Simulation summary

We ran r2SCAN on hexagonal Ba<sub>2</sub>Sn (11-24) (P6<sub>3</sub>/mmc) and found that its E<sub>vac</sub> − E<sub>VBM</sub> is 2.53 eV.

We ran r2SCAN+U on the (10-10) surface of Fe2F9 (R32) and found that its E<sub>vac</sub> − E<sub>VBM</sub> is 10.31 eV.

We ran r2SCAN+rVV10 on trigonal Ga<sub>2</sub>AsTe (0001) (P-3m1) and found that its E<sub>vac</sub> − E<sub>VBM</sub> is 4.89 eV.

We ran r2SCAN on orthorhombic Hf<sub>2</sub>V<sub>2</sub>WO<sub>12</sub> (100) (Pbcn) and found that its E<sub>vac</sub> − E<sub>VBM</sub> is 7.90 eV.

When α-WO<sub>3</sub> (001) (P4/ncc) is calculated with r2SCAN+U, the E<sub>vac</sub> − E<sub>VBM</sub> is 8.18 eV.

We ran r2SCAN+rVV10 on tetragonal ZnSb<sub>2</sub>O<sub>4</sub> (110) (P4<sub>2</sub>/mbc) and found that its E<sub>vac</sub> − E<sub>VBM</sub> is 6.43 eV.

When monoclinic Cd<sub>2</sub>Ge<sub>2</sub>As<sub>3</sub>P (101) (C2) is calculated with r2SCAN+rVV10, the E<sub>vac</sub> − E<sub>VBM</sub> is 5.19 eV.

We ran r2SCAN+rVV10 on the (100) face of monoclinic (ClF<sub>2</sub>)(PF<sub>6</sub>) (C2/c) and found that its E<sub>vac</sub> − E<sub>VBM</sub> is 9.59 eV.

When the (201) surface of CaNb2O6 (Pnma) is calculated with r2SCAN, the E<sub>vac</sub> − E<sub>VBM</sub> is 6.42 eV.

We ran r2SCAN on orthorhombic BaMg<sub>2</sub>BiSb (102) (Pnma) and found that its E<sub>vac</sub> − E<sub>VBM</sub> is 2.66 eV.

When trigonal InSiS<sub>3</sub> (0001) (P-31m) is calculated with r2SCAN+rVV10, the E<sub>vac</sub> − E<sub>VBM</sub> is 6.54 eV.

When the (110) surface of KSnAsTe (P4/mbm) is calculated with r2SCAN+rVV10, the E<sub>vac</sub> − E<sub>VBM</sub> is 3.07 eV.